HSE06 on r2SCAN+rVV10 geometries run on substrate-free HfO2 film 3 cation layers thick, cut parallel to the (201) plane of the antipolar Pbca crystal, orientation given in the axes of a 10.0 × 5.2 × 5.0 Å cell, both faces clean (remark: not checked against measurements; the film left that phase as it relaxed, and what it became depends on the search) finished: excess energy per surface area (mean of both faces, relative to the crystal) = 1.383 J/m², energy relative to the bulk monoclinic (P21/c) phase = 1122.2 meV per cation, magnitude of the difference between its faces' vacuum levels = 0.00 eV
one-shot HSE06 on r2SCAN+rVV10 orbitals and geometries run on free-standing (111) slab of nonpolar orthorhombic (Pbcn) ZrO2 with 3 cation layers, orientation given in the axes of a 5.0 × 5.6 × 5.2 Å cell, both faces clean (remark: not checked against measurements; the Pbcn crystal isn't quite a minimum; the film left that phase as it relaxed, and what it became depends on the search) finished: excess energy per surface area (mean of both faces, relative to the crystal) = 1.113 J/m², energy relative to the bulk monoclinic (P21/c) phase = 666.7 meV per cation